{"compound": "Sc4SnO", "space_group": "C2/c", "method": "r2SCAN", "net magnetization [Bohr magnetons per atom]": 0.00}
{"compound": "orthorhombic CaRu2Se5", "space_group": "Pmn21", "method": "r2SCAN", "net magnetization [Bohr magnetons per atom]": 0.00}
{"compound": "orthorhombic Ag3GaI4", "space_group": "Cmcm", "method": "r²SCAN+rVV10", "net magnetization [Bohr magnetons per atom]": 0.00}
{"compound": "orthorhombic AgCuPtS2", "space_group": "Pmm2", "method": "r²SCAN+rVV10", "net magnetization [Bohr magnetons per atom]": 0.00}
{"compound": "VMn3Al2C2", "space_group": "P63/mmc", "method": "PBEsol", "remark": "the magnetic order is undecided", "net magnetization [Bohr magnetons per atom]": 0.00}
{"compound": "Ta5AuC4", "space_group": "P63/mmc", "method": "r2SCAN", "net magnetization [Bohr magnetons per atom]": 0.00}
{"compound": "rhombohedral Mg2Ta7V2Be32C26", "space_group": "R3m", "method": "r2SCAN", "net magnetization [Bohr magnetons per atom]": 0.00}
{"compound": "ScAlNb2Te6", "space_group": "R-3m", "method": "r²SCAN+rVV10", "net magnetization [Bohr magnetons per atom]": 0.00}
{"compound": "cubic Fe13Sn3", "space_group": "Pm-3m", "method": "r2SCAN", "net magnetization [Bohr magnetons per atom]": 2.13}
{"compound": "orthorhombic LaZn2", "space_group": "Imma", "method": "r2SCAN", "net magnetization [Bohr magnetons per atom]": 0.00}
{"compound": "orthorhombic La3Co2Pd18Si6", "space_group": "Immm", "method": "r2SCAN", "remark": "the magnetic order is undecided", "net magnetization [Bohr magnetons per atom]": 0.00}
{"compound": "triclinic Cu5InTe4", "space_group": "P1", "method": "r2SCAN", "net magnetization [Bohr magnetons per atom]": 0.00}
{"compound": "Cs4CuGaTe4", "space_group": "P-1", "method": "r²SCAN+rVV10", "net magnetization [Bohr magnetons per atom]": 0.00}
{"compound": "monoclinic AlCr4SiS8", "space_group": "P21", "method": "r²SCAN+U", "net magnetization [Bohr magnetons per atom]": 1.07}
{"compound": "tetragonal thallium orthosilicate", "space_group": "P42/n", "method": "r2SCAN", "net magnetization [Bohr magnetons per atom]": 0.00}
{"compound": "La2ZnNiS5", "space_group": "Ima2", "method": "r²SCAN+rVV10", "net magnetization [Bohr magnetons per atom]": 0.00}
{"compound": "MgFe3Ni4Sb4", "space_group": "P-43m", "method": "r2SCAN", "net magnetization [Bohr magnetons per atom]": 0.00}
{"compound": "monoclinic YInW2N6", "space_group": "P21/m", "method": "r2SCAN", "net magnetization [Bohr magnetons per atom]": 0.00}
{"compound": "orthorhombic Sc4Si3", "space_group": "Pnma", "method": "r2SCAN", "remark": "the magnetic order is undecided", "net magnetization [Bohr magnetons per atom]": 0.11}
{"compound": "triclinic AgAuCF6", "space_group": "P1", "method": "r²SCAN+rVV10", "net magnetization [Bohr magnetons per atom]": 0.00}
{"compound": "trigonal Ta2MoN5", "space_group": "P321", "method": "r2SCAN", "remark": "the magnetic order is undecided", "net magnetization [Bohr magnetons per atom]": 0.05}
{"compound": "orthorhombic RbSr2AsI2", "space_group": "Pmmn", "method": "r2SCAN", "net magnetization [Bohr magnetons per atom]": 0.00}
{"compound": "monoclinic LiAgFe2S4", "space_group": "Pc", "method": "r2SCAN", "net magnetization [Bohr magnetons per atom]": 0.00}
{"compound": "triclinic VMoS4F", "space_group": "P-1", "method": "r²SCAN+rVV10", "net magnetization [Bohr magnetons per atom]": 0.00}